Computed values

With hybrid DFT (HSE06), we obtain for Y on La's site next to a vacancy of O in hexagonal La2O3 in P-3m1 (charge +1, spin 1/2, on the O site with 6 La at a mean 2.73 Å, about Cs symmetry, nucleus: La with 7 O at 2.35 to 2.74 Å, 7.33 Å from the atom with the most spin) (remark: the isotropic part lacks core polarization) a principal ¹³⁹La hyperfine coupling of smallest magnitude of 11.2 MHz, an intermediate-magnitude principal value of the ¹³⁹La hyperfine tensor of 11.2 MHz and a ¹³⁹La A-tensor principal component (largest in magnitude) of 11.8 MHz.